When Si4GeC2Sn (P3m1) is calculated with PBEsol, the energy of formation is 0.38 eV per atom. We ran PBE+D4 on a (010)-oriented high-temperature LaBO3 surface (5.1 Å thick) and found that its electron affinity is 2.94 eV. When a neutral Ni-on-Si antisite in CoNi3Si8 (Fmmm) (24-atom cell, from the pure elements) is calculated with SevenNet-0 (machine-learned potential), the defect formation energy is -0.77 eV. We ran PET-OMat-S+D3(BJ) (machine-learned potential) on a neutral Mg vacancy in MgCdZnO3 (#156) (pure-element reservoirs, 24-atom supercell) and found that its defect formation energy is 8.46 eV. We ran PBEsol on ordered Mo0.5W0.5O3 (#99) and found that its lattice constant a is 5.304 Å and its lattice constant c is 3.963 Å. We ran LDA on a (11-20)-oriented HfMoCN surface (#156) (7.4 Å thick) (remark: doubtful: it includes the strain energy of another functional's geometry) and found that its surface energy is 3.21 J/m². When a (111)-oriented delta-TiH2 surface (10.2 Å thick) is calculated with r2SCAN, the surface energy is 1.35 J/m². When a (11-20)-oriented ordered AlP0.5As0.5 surface (#160) (9.9 Å thick) is calculated with HSE06, the ionization potential is 5.96 eV. When the (0001) surface of alpha-Ti (P63/mmc) (20.9 Å film) is calculated with PBEsol, the surface energy is 2.16 J/m². As measured, Ti (P63/mmc) has a mean surface energy of 1.7 J/m². We ran PBE on a (001)-oriented PtPdSi2 surface (#11) (12.1 Å thick) and found that its surface energy is 1.53 J/m². When the (11-20) surface of SnSeTe (P3m1) (4.1 Å film) is calculated with PBEsol, the mean distance to the nearest neighbour is 2.743 Å, the distance between the film's outermost nuclei is 2.188 Å and the shortest distance between two atoms is 2.679 Å. We ran vdW-DF on a (0001)-oriented beta-Si3N4 surface (5.9 Å thick) and found that its calculated band gap is 2.26 eV. In the lab, bulk Si3N4 (amorphous) shows a band gap of 5.0 eV (stoichiometric).